{"formula": "Mn3Fe3Si2", "sg": "R3m", "xc": "DFT (r2SCAN)", "volume [Å³/atom]": 12}